Calculated properties

Q: What does PET-OMat-S (machine-learned potential) give for trigonal CrO6OsTl (P312)?
A: The second-order elastic constant C44 is 14.58 GPa, the isotropic Poisson ratio (VRH) is 0.238, the speed of sound (longitudinal, polycrystalline) is 3.143 km s⁻¹, the transverse sound velocity v_t of the polycrystalline aggregate is 1.843 km s⁻¹ and the Debye characteristic temperature from elastic data is 246.8 K.